Formula & Symmetry & Theory & Result \\
\hline
Ti$_3$Ru$_4$Sn & Pmmm & r2SCAN meta-GGA & N(E$_F$) 0.13 per eV per atom \\
Y$_2$GeSe & I4$_1$/amd & r2SCAN+rVV10 & elastic constant C$_{11}$ 191 GPa; elastic constant C$_{12}$ 21.9 GPa; elastic constant C$_{13}$ 21.9 GPa; elastic constant C$_{33}$ 168 GPa; elastic constant C$_{44}$ 37.2 GPa; elastic constant C$_{66}$ 41.6 GPa \\
Ba3SnGe2O8 & P-3m1 & r2SCAN meta-GGA & splitting of the top two valence bands 1.95 eV \\
Ca$_2$PdAl$_3$ & P6$_3$/mmc & r2SCAN meta-GGA & plasma frequency ω$_p$ 3.81 eV; Fermi-surface rms average of v$_F$ 5.55 ×10⁵ m/s; resistivity–mean free path product (ρλ) 19.7 ×10⁻¹⁶ Ω m²; min. plasma freq. 3.33 eV; highest plasma frequency ω$_p$ in any direction 4.02 eV; product of bulk resistivity and mean free path (ρ$_{0λ}$) along the optimal axis 18.8 ×10⁻¹⁶ Ω m² \\
AgCl2F2 & P4/mbm & r2SCAN+rVV10 & mean Bader basin volume V$_{Bader}$ of Ag 17.1 Å³; mean Bader basin volume V$_{Bader}$ of Cl 23.2 Å³; mean Bader basin volume V$_{Bader}$ of F 13.5 Å³ \\
Li$_2$C$_2$ & Immm & r2SCAN meta-GGA & 2p orbital population per C atom (occupied states) 3.3; mean energy of the filled carbon 2p states measured from the valence band edge -1.60 eV \\
CuAl$_2$(P$_2$O$_7$)$_2$ & P2$_1$/c & HSE06 hybrid DFT & computed band gap 4.23 eV \\
TlPdTe & C2/m & r2SCAN+rVV10 & computed electronic band gap E$_g$ with SOC included 0.00 eV \\
Ta$_2$Co$_3$Zn$_2$ & R-3m & r2SCAN meta-GGA & Zn quadrupolar coupling constant C$_Q$ (absolute value) 9.33 MHz; highest pure quadrupole resonance frequency of zinc 2.80 MHz \\
Sc2Mn4Fe3C3 & C2/c & r2SCAN meta-GGA & d$_{NN}$(Mn–C) 1.93 Å; d$_{NN}$(Sc–C) 2.28 Å; shortest Fe–Fe bond length 2.55 Å \\
Tl$_2$SrUF$_8$ & Pmmm & r2SCAN+U & net spin moment 0.00 μB/atom \\
RhPt$_3$B$_2$ & Pm & r2SCAN meta-GGA & plasma frequency ω$_p$ 5.23 eV; Fermi-surface rms average of v$_F$ 6.64 ×10⁵ m/s; resistivity–mean free path product (ρλ) 12.7 ×10⁻¹⁶ Ω m²; min. plasma freq. 4.18 eV; highest plasma frequency ω$_p$ in any direction 6.07 eV; product of bulk resistivity and mean free path (ρ$_{0λ}$) along the optimal axis 9.74 ×10⁻¹⁶ Ω m² \\
Mg$_3$RuPd$_2$Sn$_3$ & P-62m & r2SCAN meta-GGA & mean atomic volume 18.6 A^3/atom \\
C$_{20}$H$_{10}$O$_{18}$Sm$_2$ & P-1 & r2SCAN+rVV10 & d$_{NN}$(H–O) 0.96 Å; d$_{NN}$(H–C) 1.08 Å; d$_{NN}$(C–O) 1.23 Å; shortest C–C bond length 1.39 Å; d$_{NN}$(Sm–O) 2.34 Å \\
P$_2$S$_3$ & Pmn2$_1$ & r2SCAN+rVV10 & bandgap pressure coefficient α$_P$ -62.8 meV/GPa; computed band gap volume deformation potential 0.87 eV; computed logarithmic volume derivative of the minimum direct bandgap 0.84 eV; K 13.8 GPa \\
Ba$_2$PdBi$_3$ & Pmm2 & r2SCAN+rVV10 & elastic constant C$_{44}$ 1.9 GPa; elastic constant C$_{55}$ 12.4 GPa; elastic constant C$_{66}$ 18.0 GPa \\
TlNdBr4 & C2/c & r2SCAN+rVV10 & conduction-band effective mass at 4° from the c axis 1.3 m_e; electron effective mass along b 7.8 m_e; m$_n$* at 4° to the bc-plane normal 20 m_e \\
AmGe(PO$_4$)$_2$ & C2/m & r2SCAN meta-GGA & net spin moment 0.58 μB/atom \\
RbAuInCl6 & C2 & r2SCAN+rVV10 & computed minimum vertical gap between the valence and conduction bands 0.89 eV; computed electronic band gap E$_g$ with SOC included 0.76 eV \\
YMg2Cr3S8 & R-3m & r2SCAN meta-GGA & mean Bader effective charge Q$_B$ of Y 2.03 e; mean Bader effective charge Q$_B$ of Mg 1.68 e; mean Bader effective charge Q$_B$ of Cr 1.44 e; mean Bader effective charge Q$_B$ of S -1.22 e \\
La$_4$GeSe$_2$S & Imma & r2SCAN+rVV10 & ΔH$_f$ -2.05 eV/atom \\
Co6OF11 & P1 & r2SCAN+U & d$_{NN}$(Co–O) 1.74 Å; d$_{NN}$(Co–F) 1.98 Å \\
ScCrS$_3$ & R-3 & HSE06 hybrid DFT & computed band gap 1.74 eV \\
C7H5AlCl2O2 & P-1 & r2SCAN+rVV10 & m*$_{DOS}$ (electrons) 9.2 m_e; effective density of states in the conduction band at 300 K 7e+20 cm⁻³; energy separation to the next conduction band 0.07 eV; hole eff. mass 13 m_e; hole DOS effective mass 14 m_e; valence band effective density of states N$_v$ at 300 K 1.3e+21 cm⁻³ \\